Computed values

(11-20)-oriented SrRuGe3 surface (#194), 12.3 Å film
functional: HSE
density of states within about 0.4 eV of the Fermi energy: 0.337 states/eV per atom

IrCuAl6 (P4/mmm), neutral Ir vacancy, 32-atom cell
functional: r²SCAN
density of states within about 0.4 eV of the Fermi energy: 0.346 states/eV per atom

Ti3VSi2Ge2 (#47), neutral Si vacancy (Vac_Si), 32-atom cell
functional: r²SCAN
density of states within about 0.4 eV of the Fermi energy: 0.656 states/eV per atom

MnAu5Zn2 (#55), neutral Mn antisite on the Zn site (Mn_Zn), 32-atom cell
functional: GGA-PBEsol
density of states within about 0.4 eV of the Fermi energy: 0.425 states/eV per atom
DOS spin polarization near EF: -23.82 %
total magnetization of the cell: 19.72 μ_B
highest spin moment of any atom: 3.982 μ_B